## Mg3Ir2RhIn3 (space group P-62m)
SCAN+rVV10 results
remark: doubtful: it includes the strain energy of another functional's geometry
formation energy: -0.4 eV per atom

## CsBrF2 (space group P63/mmc)
r2SCAN+D4 results
remark: doubtful: it includes the strain energy of another functional's geometry
formation energy: -2.0 eV per atom

## intermetallic TaV2W3 (space group P4/mmm)
r2SCAN+SOC results
remark: doubtful: it includes the strain energy of another functional's geometry
formation energy: -0.1 eV per atom

## Al2SiS (space group I-42d)
DFT-PBEsol results
formation energy: -0.3 eV per atom

## NaAgTeI6 (space group R3)
PBEsol+D3 results
formation energy: -0.8 eV per atom

## Sc5SiS4 (space group I4/m)
MACE-MPA-0 (machine-learned potential) results
formation energy: -1.7 eV per atom

## intermetallic WPd2Pt6 (space group Immm)
PET-OMAD-S (machine-learned potential) results
formation energy: -0.2 eV per atom

## Y4SiSe3 (space group I4/mmm)
DFT (r2SCAN) results
formation energy: -1.9 eV per atom

## scandium cobalt carbide (ScCoC2) (space group P4/nmm)
hybrid DFT (HSE06) results
remark: doubtful: it includes the strain energy of another functional's geometry
formation energy: -0.2 eV per atom

## lithium magnesium nickel hydride (Li2MgNi3H9) (space group P-3m1)
WC results
remark: doubtful: it includes the strain energy of another functional's geometry
formation energy: -0.3 eV per atom

## cesium ytterbium iodide (CsYbI3) (space group Pnma)
BEEF-vdW results
remark: doubtful: it includes the strain energy of another functional's geometry
formation energy: -1.8 eV per atom

## intermetallic ZrTiCu (space group P4/nmm)
hybrid DFT (HSE06) results
remark: doubtful: it includes the strain energy of another functional's geometry
formation energy: -0.1 eV per atom